{"compound": "monoclinic PbGe2F6", "space_group": "C2/m", "method": "DFT-PBEsol", "lowest optical phonon frequency at Γ (imaginary shown as negative) [cm⁻¹]": -29.49, "mean clamped-ion dielectric constant": 3.202, "zero-frequency electronic refractive index (directional average)": 1.790}
{"compound": "In4BP4As", "space_group": "I-4m2", "system": "at 1 GPa", "method": "PET-OMAD-S (machine-learned potential)", "lowest optical phonon frequency at Γ (imaginary shown as negative) [cm⁻¹]": 41.40}
{"compound": "TaNb3C2P2", "space_group": "P3m1", "method": "DFT-PBEsol", "lowest optical phonon frequency at Γ (imaginary shown as negative) [cm⁻¹]": 113.2}
{"compound": "monoclinic W2OF8", "space_group": "C2/m", "system": "+1.2% (001) biaxial strain", "method": "rVV10", "lowest optical phonon frequency at Γ (imaginary shown as negative) [cm⁻¹]": 30.18}